Computed values

[PBE] MoO3, nanosheet, biaxially strained in plane by -1.5%: calculated smallest valence-to-conduction band gap at the same k-point = 2.501 eV
[GW (G0W0 from PBE)] cubic Li3Bi: calculated smallest valence-to-conduction band gap at the same k-point = 1.873 eV